Computed values

According to optB86b-vdW, C<sub>17</sub>H<sub>22</sub>O<sub>5</sub>S (P1) (under 1.5 GPa) has a calculated E<sub>gap</sub> of 3.06 eV.